Calculated properties

* orthorhombic Y2Pd5Ga5 [Pmmm, #47]: r2SCAN D(EF) 0.47 per eV per atom
* orthorhombic Ta3WMo8 [Immm, #71]: r2SCAN D(EF) 0.44 per eV per atom
* monoclinic Rh2IrTe6 [C2/m, #12]: r2SCAN D(EF) 0.17 per eV per atom
* monoclinic NiIrGe2 [P21/m, #11]: r2SCAN D(EF) 0.21 per eV per atom
* tetragonal Ta2NbW [P4/mmm, #123]: r2SCAN D(EF) 1.04 per eV per atom
* orthorhombic Ba4PdPt3 [Pmm2, #25]: r2SCAN D(EF) 0.083 per eV per atom
* rhombohedral Sc2VCo3 [R-3m, #166]: r2SCAN D(EF) 0.67 per eV per atom
* trigonal HfTaN [P3m1, #156]: r2SCAN D(EF) 0.20 per eV per atom